IrAl in Pm-3m, free-standing 5.08 nm thick (110) film, 24 atomic layers, 300 K, current along [1-10]
functional: RPBE on rescaled r2SCAN geometries
remark: not checked against measurements
ballistic conductance per unit width: 17.6 G₀/nm
ballistic conductance per unit cross-sectional area: 0.266 ×10¹⁵ S/m²
ballistic conductance per area normalized to the bulk value: 0.827
σ/σ_bulk (same constant τ): 0.649

TiSi2 in Cmcm, free-standing 1.82 nm thick (110) film, 32 atomic layers, both faces Si-terminated and cut 0.40 Å above the next Si layer, 300 K, current along [001]
functional: DFT (r2SCAN)
remark: not checked against measurements
ballistic conductance per unit width at E − EF = -0.2 eV: 5.71 G₀/nm
ballistic conductance per unit width at E − EF = -0.1 eV: 5.71 G₀/nm
ballistic conductance per unit width at E − EF = +0.1 eV: 6.95 G₀/nm
ballistic conductance per unit width at E − EF = +0.2 eV: 7.50 G₀/nm

Co in P63/mmc, free-standing 3.96 nm thick (0001) film, 20 atomic layers, 300 K, current along [11-20]
functional: r2SCAN on rescaled PBEsol geometries
remark: not checked against measurements
ballistic conductance per unit width at E − EF = -0.2 eV: 50.9 G₀/nm
ballistic conductance per unit width at E − EF = -0.1 eV: 51.7 G₀/nm
ballistic conductance per unit width at E − EF = +0.1 eV: 54.7 G₀/nm
ballistic conductance per unit width at E − EF = +0.2 eV: 57.3 G₀/nm

Ta2N (ditantalum nitride) in P-3m1, free-standing 1.24 nm thick (10-10) film, 14 atomic planes, both surfaces truncated at the Ta plane 0.89 Å above the next Ta plane, current in the [0001] direction at 300 K
functional: PBEsol + non-self-consistent spin-orbit coupling on rescaled r2SCAN geometries
remark: not checked against measurements; functionals differ widely on its moments
ballistic conductance per unit width: 11.0 G₀/nm
ballistic conductance per unit cross-sectional area: 0.689 ×10¹⁵ S/m²
ballistic conductance per area normalized to the bulk value: 0.803
σ/σ_bulk (same constant τ): 0.327

ScAl in Pm-3m, free-standing 0.84 nm thick (100) film, 5 atomic layers, both faces Al-terminated, 300 K, current along [010]
functional: RPBE on rescaled r2SCAN geometries
remark: not checked against measurements
ballistic conductance per unit width at E − EF = -0.2 eV: 5.32 G₀/nm
ballistic conductance per unit width at E − EF = -0.1 eV: 5.34 G₀/nm
ballistic conductance per unit width at E − EF = +0.1 eV: 4.39 G₀/nm
ballistic conductance per unit width at E − EF = +0.2 eV: 3.75 G₀/nm

Rh (rhodium metal) in Fm-3m, free-standing 3.08 nm thick (111) film, thickness: 14 atomic layers, top-side adsorbate: ordered O at 8 atoms/nm², temperature: 300 K, transport direction: [10-1]
functional: RPBE on rescaled r2SCAN geometries
remark: not checked against measurements
ballistic conductance per unit width: 60.3 G₀/nm
ballistic conductance per unit cross-sectional area: 1.50 ×10¹⁵ S/m²
ballistic conductance per area normalized to the bulk value: 0.664
σ/σ_bulk (same constant τ): 0.469

HfSi2 (hafnium disilicide) in Cmcm, free-standing 3.16 nm thick (010) film, atomic layers: 21, termination: Si on Hf (both faces), unrelaxed first interlayer spacing: 2.10 Å, temperature: 300 K, current direction: [001]
functional: PBEsol + non-self-consistent spin-orbit coupling on rescaled r2SCAN geometries
remark: not checked against measurements
ballistic conductance per unit width: 15.6 G₀/nm
ballistic conductance per unit cross-sectional area: 0.384 ×10¹⁵ S/m²
ballistic conductance per area normalized to the bulk value: 0.923
σ/σ_bulk (same constant τ): 0.863

NbAs (niobium arsenide) in I41md, free-standing 0.68 nm thick (112) film, [1-10] transport at 300 K, asymmetrically terminated film of 6 atomic planes, Nb-terminated top side decorated with ordered O adatoms at an areal density of 3.2 nm⁻²
functional: DFT (r2SCAN)
remark: not checked against measurements; magnetic here, unlike the bulk, perhaps spuriously; functionals differ widely on its moments; very sensitive to the Fermi level
ballistic conductance per unit width: 0.298 G₀/nm
ballistic conductance per unit cross-sectional area: 0.0340 ×10¹⁵ S/m²
ballistic conductance per area normalized to the bulk value: 0.605
σ/σ_bulk (same constant τ): 0.211
majority-spin fraction of the ballistic conductance: 88 %

VSi2 (vanadium disilicide) in P6222, free-standing 1.07 nm thick (10-11) film, 23 atomic planes, both surfaces truncated at the Si plane 0.60 Å above the next Si plane, current in the [11-2-3] direction at 300 K
functional: PBEsol on rescaled r2SCAN geometries
remark: not checked against measurements; functionals differ widely on its moments
ballistic conductance per unit width: 3.85 G₀/nm
ballistic conductance per unit cross-sectional area: 0.278 ×10¹⁵ S/m²
ballistic conductance per area normalized to the bulk value: 0.593
σ/σ_bulk (same constant τ): 0.303

ZrSi2 (zirconium disilicide) in Cmcm, free-standing 0.73 nm thick (001) film, 4-monolayer film, J ∥ [100], 300 K
functional: RPBE on rescaled r2SCAN geometries
remark: not checked against measurements
ballistic conductance per unit width at E − EF = -0.2 eV: 4.61 G₀/nm
ballistic conductance per unit width at E − EF = -0.1 eV: 4.53 G₀/nm
ballistic conductance per unit width at E − EF = +0.1 eV: 3.68 G₀/nm
ballistic conductance per unit width at E − EF = +0.2 eV: 3.66 G₀/nm

TaN (tantalum mononitride) in Fm-3m, free-standing 1.14 nm thick (111) film, 9 atomic layers, Ta-terminated on both sides, T = 300 K, transport along [10-1]
functional: PBEsol on rescaled r2SCAN geometries
remark: not checked against measurements
ballistic conductance per unit width at E − EF = -0.2 eV: 12.9 G₀/nm
ballistic conductance per unit width at E − EF = -0.1 eV: 14.1 G₀/nm
ballistic conductance per unit width at E − EF = +0.1 eV: 14.3 G₀/nm
ballistic conductance per unit width at E − EF = +0.2 eV: 14.8 G₀/nm

Ru2Al3 in I4/mmm, free-standing 0.22 nm thick (110) film, 1 monolayer, 300 K, transport along [1-10]
functional: RPBE on rescaled r2SCAN geometries
remark: not checked against measurements
ballistic conductance per unit width: 3.90 G₀/nm
ballistic conductance per unit cross-sectional area: 1.37 ×10¹⁵ S/m²
ballistic conductance per area normalized to the bulk value: 2.74
σ/σ_bulk (same constant τ): 3.28
fraction of the ballistic conductance carried by the more conductive spin channel: 50 %